Simulation summary

MgCdTe2 [Pm], (10-1) surface, ending in half a plane of Cd over 2 Te, from the bulk band edges by r2SCAN+rVV10 → ionisation energy 5.70 eV
CaFeO2 [P-421m], (110) surface, ending in half a plane of Fe over O, from the bulk band edges by r2SCAN+U → ionisation energy 5.39 eV
LaOPZn(102) [P4/nmm, #129], ZnO termination above P, from the bulk band edges by DFT-r2SCAN → ionisation energy 4.03 eV
AlCs<sub>3</sub>Ge<sub>2</sub>O<sub>7</sub>(010) [C2/c, #15], 2 Cs termination above O, from the bulk band edges by DFT-HSE06 → ionisation energy 5.26 eV
orthorhombic perovskite BaO<sub>3</sub>Ti(010), half a plane of O termination above BaTiO, from the bulk band edges by DFT-r2SCAN → ionisation energy 6.20 eV
MnNa<sub>6</sub>Te<sub>4</sub>(11-20) [P6<sub>3</sub>mc, #186], Na (out of NaTe) termination above Te (out of NaTe) and Na, from the bulk band edges by r2SCAN+rVV10 → ionisation energy 3.79 eV
monoclinic KZn(BH₄)Cl₂ [P2₁/m], (100) surface plane, half a plane of K termination above H and Cl, from the bulk band edges by DFT-r2SCAN → ionisation energy 5.85 eV
Mo<sub>3</sub>O<sub>12</sub>Rb<sub>2</sub>Se(10-10) [P6<sub>3</sub>, #173], O (out of MoO<sub>4</sub>) termination above half a plane of Se, O, MoO<sub>3</sub> (out of MoO<sub>4</sub>) and MoO<sub>2</sub>, from the bulk band edges by DFT-HSE06 → ionisation energy 7.99 eV
Bi<sub>2</sub>O<sub>2</sub>S(103) [I4/mmm, #139], O termination above Bi, from the bulk band edges by DFT-HSE06 → ionisation energy 5.58 eV
C<sub>12</sub>H<sub>8</sub>CoN<sub>2</sub>O<sub>6</sub>(001) [C2/c, #15], C termination above HN, from the bulk band edges by DFT-HSE06 → ionisation energy 6.38 eV
Sc<sub>2</sub>Se<sub>3</sub>(010) [C2/m, #12], ScSe<sub>2</sub> termination above Sc<sub>2</sub>Se<sub>2</sub>, from the bulk band edges by DFT-r2SCAN → ionisation energy 5.34 eV
HNdO(100) [P4/nmm, #129], Nd<sub>2</sub>H<sub>2</sub>O<sub>2</sub> termination above HO, from the bulk band edges by DFT-HSE06 (remark: 4f levels left out) → ionisation energy 4.46 eV